Calculated properties

According to r²SCAN+rVV10//rev-vdW-DF2, WOF4 on Si-terminated tetragonal WSi2(112) with 7.2 preadsorbed H atoms per nm² (periodic surface cell of 1.24 square nanometres) (remark: the same calculation in rev-vdW-DF2 missed its lab check on clean surfaces) has an adsorption energy ΔE_ads (exothermic negative) of -0.59 eV.
According to ωB97M-V//r²SCAN+rVV10, Si(OEt)4 adsorbed on hydroxylated monoclinic HfO2(001), with 7.6 bridging OH per nm² (molecularly adsorbed at 0.95 per nm²) (remark: not checked against measurements) has an adsorbate binding energy Eb (more negative = stronger binding) of -1.94 eV.
At the r²SCAN+rVV10 level, Mo(CO)6 adsorbed on bare AlN(10-10) (coverage 1.08 per nm², intact) (remark: not checked against measurements; a bond of the surface opens) shows an adsorbate binding energy Eb (more negative = stronger binding) of -3.95 eV.
According to optB88-vdW//rev-vdW-DF2, AlI3 adsorbed on the Al/Sc-terminated (111) surface of Al3Sc at an acetylacetonate precoverage of 2.5 nm⁻² (2.03 nm² cell, acac: acetylacetonate) (remark: the same calculation in rev-vdW-DF2 missed its lab check on clean surfaces; the layer rearranges into a higher form than its reference, and a lower one may exist; an adsorbed state may be short-lived) has an adsorption energy ΔE_ads (exothermic negative) of -1.64 eV.
According to optB88-vdW//rev-vdW-DF2, AlH3(N(CH3)3) adsorbed on Al/Ni-terminated NiAl(110) precovered with 3.0 Me-amd per nm² (1.64 nm² cell, Me-amd: N,N'-dimethylacetamidinate) (remark: the same calculation in rev-vdW-DF2 missed its lab check on clean surfaces) has an adsorption energy ΔE_ads (exothermic negative) of -0.57 eV.
At the ωB97M-V//r²SCAN+rVV10 level, HNEt2 adsorbed on Si(111), with one H on each top Si atom (molecularly adsorbed at 0.87 per nm²) (remark: not checked against measurements) shows an adsorbate binding energy Eb (more negative = stronger binding) of -0.39 eV.
According to optB88-vdW//rev-vdW-DF2, CH3OH adsorbed on Ru(10-15) precovered with 8.9 O per nm² (1.35 nm² cell) (remark: the same calculation in rev-vdW-DF2 missed its lab check on clean surfaces; the search may have missed a lower arrangement of the layer) has an adsorption energy ΔE_ads (exothermic negative) of -1.17 eV and an adsorption energy penalty vs. the clean surface (positive = weaker binding) of -0.13 eV.
At the RPBE//rev-vdW-DF2 level, CH3CH(CH3)OH adsorbed on Mo(110) precovered with 1.1 PhMe per nm² (1.75 nm² cell) (remark: the same calculation in rev-vdW-DF2 missed its lab check on clean surfaces) shows an adsorption energy ΔE_ads (exothermic negative) of -0.06 eV.
At the ωB97M-V//r²SCAN+rVV10 level, B2H6 on the fluorinated rutile TiO2(110) surface carrying 5.2 terminal and 5.2 bridging F atoms per nm² (molecularly adsorbed at 0.87 per nm²) (remark: not checked against measurements; depends on the slab's thickness; the surface is metastable, as it has a lower form; at best metastable, as a reacted form is lower in r2SCAN+rVV10) shows an adsorbate binding energy Eb (more negative = stronger binding) of -0.23 eV.
At the r²SCAN+rVV10 level, O3 on the fully C–H terminated 4H-SiC(000-1) surface (molecularly adsorbed at 1.02 per nm²) (remark: not checked against measurements; the gap nearly closes, so it's sensitive to the cell and method) shows an adsorbate binding energy Eb (more negative = stronger binding) of -0.56 eV.
At the rev-vdW-DF2 level, surface-bound F atom on Al-terminated Ni2Al3(10-11) (remark: this method missed its lab check) shows an adsorption energy ΔE_ads (exothermic negative) of -6.00 eV and a formation energy (reference species: HF(g), H2(g)) of -2.10 eV.
According to rev-vdW-DF2//r²SCAN+rVV10, SiH3(NMe2) adsorbed on GaAs(100)-(2×2), ending in As-S pairs (molecularly adsorbed at 0.78 per nm²) (remark: not checked against measurements) has an adsorbate binding energy Eb (more negative = stronger binding) of -0.52 eV.
At the optB88-vdW//rev-vdW-DF2 level, RuO4/Al-terminated RuAl(100) with an H precoverage of 16.7 nm⁻² (periodic surface cell of 1.07 square nanometres) (remark: the same calculation in rev-vdW-DF2 missed its lab check on clean surfaces; the surface itself rearranges; the layer rearranges into a higher form than its reference, and a lower one may exist) shows an adsorption energy ΔE_ads (exothermic negative) of -7.69 eV and an adsorption energy penalty vs. the clean surface (positive = weaker binding) of 0.65 eV.
At the HSE06-D3//r²SCAN+rVV10 level, SiH3(NiPr2) on hydroxylated wz-ZnO(0001) with 5.6 nm⁻² bridging OH (molecularly adsorbed at 0.92 per nm²) (remark: not checked against measurements; the slab has an unscreened polarization field; at best metastable, as a reacted form is lower in r2SCAN+rVV10; a bond of the surface opens) shows an adsorbate binding energy Eb (more negative = stronger binding) of -1.65 eV.
At the RPBE//rev-vdW-DF2 level, the CHCCHO adsorbate on Rh(100) (remark: the same calculation in rev-vdW-DF2 missed its lab check) shows an adsorption energy ΔE_ads (exothermic negative) of -2.69 eV and a ΔEf (vs. CH4(g), H2O(g), H2(g)) of 4.39 eV.
According to rev-vdW-DF2//r²SCAN+rVV10, W(CO)6 adsorbed on fluorinated bixbyite In2O3(111), with 3.4 bridging F per nm² (coverage 0.56 per nm², intact) (remark: not checked against measurements) has an adsorbate binding energy Eb (more negative = stronger binding) of -0.47 eV.